formula; symmetry; theory; result
BaLaS2; P63/mmc; r2SCAN+rVV10; "L* (CIELAB colour) 37; a* (CIELAB colour) 1; b* coordinate in CIELAB colour space 2; chroma C* 2"
BaFeO2Br; C2/m; r2SCAN+U; "mh* along b 3.1 m_e; hole effective mass along the a axis 39 m_e"